| Crystal | Symmetry | System | Functional | Remark | Result |
|---|---|---|---|---|---|
| AuPd2Hf(110) | P4/mmm, tetragonal | thickness t = 7.3 Å | r2SCAN+SOC | - | DOS near E_F (about ±0.2 eV) 0.428 states/eV per atom |
| LiNbO3-type ZnTiO3 | R3c | In substituting for Ti, 1 in 14 | BEEF-vdW | doubtful: it includes the strain energy of another functional's geometry | substitution energy E_sub 6.40 eV |